Simulation summary

When YSc₄Rh in No. 63 is calculated with PBE, the enthalpy of formation is -0.31 eV atom⁻¹. When Hf3Ni4Sb4 in I-42m is calculated with r2SCAN, the net spin moment is 0.00 μB per atom. We ran r2SCAN+rVV10 on Rb₂CrI₂Cl₂ in No. 64 (remark: the magnetic order is undecided) and found that its maximum local magnetic moment is 3.48 μ_B, its saturation magnetization is 0.20 T and its magnetic energy difference ΔE = E_other − EFM (lowest-energy other order) is 0.0 meV per magnetic atom. We ran rev-vdW-DF2 on orthorhombic germanium monosulfide and found that its net spin moment is 0.00 μB per atom. We ran r2SCAN+D4 on NbI₃Br in No. 2 and found that its enthalpy of formation is -0.71 eV atom⁻¹. When K₃Na₄Fe₂S₆ in No. 12 is calculated with r2SCAN, the maximum local magnetic moment is 3.55 μ_B, the saturation magnetization is 0.00 T and the magnetic energy difference ΔE = E_other − EFM (lowest-energy other order) is -5 meV per magnetic atom. When Hf4NiAl2 in Cmmm is calculated with r2SCAN, the calculated density is 10.87 g/cm^3, the formation energy ΔEcp relative to the most competing phases is 91 meV/atom, the crystal binding energy relative to isolated atoms is 5.69 eV atom⁻¹ and the DOS at EF is 0.94 per eV per atom. When FeThI4Cl2 in C2/m is calculated with r2SCAN+U, the calculated density is 4.16 g/cm^3 and the formation energy ΔEcp relative to the most competing phases is 70 meV/atom. We ran r2SCAN on EuTcH₈ in No. 126 and found that its V/N is 8.6 Å³/atom. We ran r2SCAN on half-Heusler NbCoGe and found that its enthalpy of formation is -0.51 eV atom⁻¹. When CoCO₃ (cobalt carbonate) in No. 167 is calculated with r2SCAN, the enthalpy of formation is -1.38 eV atom⁻¹. Experimentally, CoCO3 (R-3c) has a formation enthalpy of -723 kJ/mol. When C16 Zr₂Ni is calculated with PBE, the calculated density is 7.23 g/cm^3, the crystal binding energy relative to isolated atoms is 6.05 eV atom⁻¹ and the DOS at EF is 1.11 per eV per atom. In experiments on Zr2Ni (I4/mcm), the density is 7.234 g/cm³ (single crystal, 293 K).